Calculated properties

1. (101) surface of α-cristobalite (SiO₂) with 4.9 Cl nm⁻², recoil ejection of Si from the surface, kick along the outward normal to the Si atom, which has 4 Si-O bonds to the surface and lies 3.37 Å below the highest atom, 1.63 nm² cell at 0 K: HSE06 on r²SCAN geometries (remark: not checked against measurements) energy to remove a neutral Si atom to infinity without relaxation 21.44 eV
2. gaseous MoO2Cl2(OH2), name: aquadichlorodioxomolybdenum: G0W0@ωB97X-D3(BJ)//ωB97X-D3(BJ) (remark: not checked against measurements) binding energy of the occupied level numbered 7 from the HOMO, degenerate sets counted once 12.9 eV, binding energy of the occupied level numbered 8 from the HOMO, degenerate sets counted once 14.5 eV, binding energy of the occupied level numbered 9 from the HOMO, degenerate sets counted once 14.7 eV, binding energy of the occupied level numbered 10 from the HOMO, degenerate sets counted once 14.8 eV, binding energy of the occupied level numbered 11 from the HOMO, degenerate sets counted once 15.4 eV, binding energy of the occupied level numbered 12 from the HOMO, degenerate sets counted once 17.0 eV
3. cubic titanium mononitride (Fm3̄m, no. 225), Cd diffusion by exchange with a vacancy, on N's site, paired with a vacancy of N: PBEsol on r²SCAN geometries (remark: the same calculation in r2SCAN missed its lab check) diffusion activation energy at constant vacancy concentration 3.20 eV
4. second reaction intermediate (IM2) in the aqueous-phase Ga–Sb scission of the GaSb model cluster Ga(OH)₂(H₂O)-SbH₂ by HF, 3 further explicit waters, etchant at 1 mol/L, a path on which the metal first binds the new group; at this point: with the bond broken and a new group other than water on the metal: ωB97M-V/SMD//B3LYP-D4 Wiberg bond index of the newly formed Ga–F bond 0.52
5. wurtzite AlN (P63mc), Au on Al's site, net spin 2 μB at charge +2 and 3 μB at charge +1: HISS (remark: this method missed its lab check) E(2+/+) - E_VBM 0.50 eV, E_CBM - E(2+/+) 6.12 eV
6. α-aluminum oxide, As interstitial, charge +3: HSE06 (partly with r²SCAN force constants) + T-matrix (remark: not checked against measurements; the defect's scattering is probably a little low; a charged defect's resonance can depend on the cell's size) f_res,min from the phonon scattering phase shifts, sharp or broad resonance 5.2 THz
7. rock-salt lead(II) sulfide, W interstitial: DD-RSH-CAM (remark: this charge state isn't settled) shortest W–S separation, defect charge +4 2.30 angstrom, shortest W–S separation, defect charge +3 2.30 angstrom
8. C₂H₄ adsorbate on the Si termination of HfSi(210) (axis convention b < c < a): rev-vdW-DF2 (remark: this method missed its lab check on binding energies) Gibbs adsorption energy within the harmonic approximation at 200 °C and 10 Pa 0.28 eV, Gibbs adsorption energy within the harmonic approximation at 300 °C and 10 Pa 0.50 eV, Gibbs adsorption energy within the harmonic approximation at 400 °C and 10 Pa 0.72 eV